Simulation summary

Na$_{2}$NiCuAs$_{2}$ (#187)
functional: PBEsol+DMFT
largest lasting moment of a d shell in the paramagnet: 0.122 μB
largest instantaneous moment of a d shell: 1.062 μB
mass enhancement of the quasiparticles: 1.225

Mn$_{2}$CoIn (#216)
functional: PBEsol+DMFT
remark: not the ground state
largest lasting moment of a d shell in the paramagnet: 3.589 μB
largest instantaneous moment of a d shell: 3.739 μB

TiMoS$_{2}$Te$_{2}$ (#156)
functional: PBEsol+DMFT
largest lasting moment of a d shell in the paramagnet: 0.174 μB
largest instantaneous moment of a d shell: 1.779 μB
mass enhancement of the quasiparticles: 1.151

niobium disulfide (NbS$_{2}$) (#160)
functional: PBEsol+DMFT
largest lasting moment of a d shell in the paramagnet: 0.264 μB
largest instantaneous moment of a d shell: 1.695 μB
mass enhancement of the quasiparticles: 1.146

GdNiGe (#194)
functional: PBEsol+DMFT
largest lasting moment of a d shell in the paramagnet: 0.088 μB
largest instantaneous moment of a d shell: 1.023 μB
mass enhancement of the quasiparticles: 1.227

Heusler FeCo2Ge (Fm-3m)
functional: PBEsol+DMFT
largest lasting moment of a d shell in the paramagnet: 2.572 μB
largest instantaneous moment of a d shell: 2.760 μB

VWB$_{4}$ (#51), (2,2) superlattice
functional: PBEsol+DMFT
largest lasting moment of a d shell in the paramagnet: 0.220 μB
largest instantaneous moment of a d shell: 1.800 μB
mass enhancement of the quasiparticles: 1.154

Zr3Ti3Sn2 (P-6m2), 1 + 1 superlattice
functional: PBEsol+DMFT
largest lasting moment of a d shell in the paramagnet: 0.323 μB
largest instantaneous moment of a d shell: 1.691 μB
mass enhancement of the quasiparticles: 1.215

LaMnGa (#129)
functional: PBEsol+DMFT
largest lasting moment of a d shell in the paramagnet: 3.014 μB
largest instantaneous moment of a d shell: 3.316 μB

WRh$_{2}$Co (#40)
functional: PBEsol+DMFT
largest lasting moment of a d shell in the paramagnet: 0.377 μB
largest instantaneous moment of a d shell: 1.525 μB
mass enhancement of the quasiparticles: 1.425

Mn$_{2}$FeIr$_{2}$CoGa$_{2}$ (#115)
functional: PBEsol+DMFT
largest lasting moment of a d shell in the paramagnet: 3.422 μB
largest instantaneous moment of a d shell: 3.618 μB

AgRhCo (Pmm2)
functional: PBEsol+DMFT
largest lasting moment of a d shell in the paramagnet: 1.210 μB
largest instantaneous moment of a d shell: 1.766 μB
mass enhancement of the quasiparticles: 2.447

Fe$_{2}$CuCo$_{2}$NiCdGa (#25), (1,1) superlattice
functional: PBEsol+DMFT
largest lasting moment of a d shell in the paramagnet: 2.447 μB
largest instantaneous moment of a d shell: 2.652 μB

Zr$_{2}$TaVN$_{2}$ (#99)
functional: PBEsol+DMFT
largest lasting moment of a d shell in the paramagnet: 0.218 μB
largest instantaneous moment of a d shell: 1.813 μB
mass enhancement of the quasiparticles: 1.152

anti-CdI2-type Ti2O (P-3m1)
functional: PBEsol+DMFT
largest lasting moment of a d shell in the paramagnet: 0.034 μB
largest instantaneous moment of a d shell: 1.575 μB
mass enhancement of the quasiparticles: 1.220

Co$_{4}$Fe$_{2}$AlGa (#59), (2,2) superlattice
functional: PBEsol+DMFT
largest lasting moment of a d shell in the paramagnet: 2.564 μB
largest instantaneous moment of a d shell: 2.774 μB

NiPtGe$_{4}$ (#10), (1,1) superlattice
functional: PBEsol+DMFT
largest lasting moment of a d shell in the paramagnet: 0.035 μB
largest instantaneous moment of a d shell: 0.987 μB
mass enhancement of the quasiparticles: 1.036

MnNiS2 (P-4m2)
functional: PBEsol+DMFT
largest lasting moment of a d shell in the paramagnet: 1.111 μB
largest instantaneous moment of a d shell: 2.344 μB
mass enhancement of the quasiparticles: 1.863

MoWCr$_{4}$ (#216), (1,1) superlattice
functional: PBEsol+DMFT
largest lasting moment of a d shell in the paramagnet: 0.254 μB
largest instantaneous moment of a d shell: 1.953 μB
mass enhancement of the quasiparticles: 1.206

RuC$_{2}$ (#59)
functional: PBEsol+DMFT
largest lasting moment of a d shell in the paramagnet: 0.237 μB
largest instantaneous moment of a d shell: 1.602 μB
mass enhancement of the quasiparticles: 1.280

Y$_{3}$Ru$_{2}$Zn (#123)
functional: PBEsol+DMFT
largest lasting moment of a d shell in the paramagnet: 0.076 μB
largest instantaneous moment of a d shell: 1.452 μB
mass enhancement of the quasiparticles: 1.066

SrRh$_{2}$B$_{2}$ (#70)
functional: PBEsol+DMFT
largest lasting moment of a d shell in the paramagnet: 0.021 μB
largest instantaneous moment of a d shell: 1.210 μB
mass enhancement of the quasiparticles: 1.032

MoW3 (Immm)
functional: PBEsol+DMFT
largest lasting moment of a d shell in the paramagnet: 0.050 μB
largest instantaneous moment of a d shell: 1.714 μB
mass enhancement of the quasiparticles: 1.027

FePtNiCu (#119)
functional: PBEsol+DMFT
largest lasting moment of a d shell in the paramagnet: 2.681 μB
largest instantaneous moment of a d shell: 2.860 μB